Y6P3TeSe2 in P-1, Br replacing Se, substituted fraction x = 1/6 by HSE (remark: doubtful: it includes the strain energy of another functional's geometry) -> substitutional energy 1.4 eV
Sn3Ag5Pd4 in P3m1, In replacing Sn (next to 6 Ag and 6 Sn), substituted fraction x = 1/12 by GGA-PBEsol -> substitutional energy -0.2 eV